Simulation summary

| Crystal | Space group | Functional | Result |
|---|---|---|---|
| LaY2Al | P4/mmm | DFT-r2SCAN | plasma frequency 3.23 eV; rms Fermi velocity 4.34 ×10⁵ m/s; resistivity times mean free path 22.1 ×10⁻¹⁶ Ω m²; lowest plasma frequency 1.97 eV; highest plasma frequency 3.70 eV; resistivity times mean free path along best axis 17.3 ×10⁻¹⁶ Ω m² |
| hexagonal TiMnSn | #194 | DFT-r2SCAN | electrons per atom (filled shells, Sn 5p) 3.4; band centre from the Fermi level (filled shells, Sn 5p) -3.52 eV |
| tetragonal BaPbCu$_{2}$F$_{8}$ | #97 | r²SCAN+U | field gradient Vzz (Cu) -14.4 ×10²¹ V/m²; field gradient's asymmetry (Cu) 0.04; quadrupole coupling size (Cu) 76.7 MHz; highest NQR line (Cu) 38.3 MHz; field gradient Vzz (F) 8.82 ×10²¹ V/m²; field gradient's asymmetry (F) 0.41 |
| orthorhombic Ag$_{2}$SnSe$_{3}$ | #43 | r²SCAN+rVV10 shifted to the HSE06 gap | refractive index at 589 nm (along a) 3.49; refractive index at 589 nm (along b) 3.58; refractive index at 589 nm (along c) 3.68 |